Simulation summary

Formula; Space group; Method; Result
CuMg2Se3; P63/mcm; DFT-r2SCAN; resistivity–mean free path product along the worst axis 388 ×10⁻¹⁶ Ω m²
copper indium telluride (Cu2InTe3); Cc; r2SCAN+rVV10; "EFG Vzz (In) -3.58 ×10²¹ V/m²; In quadrupolar asymmetry parameter ηQ 0.99; In quadrupolar coupling constant CQ (absolute value) 66.9 MHz; highest-frequency In NQR line 10.2 MHz"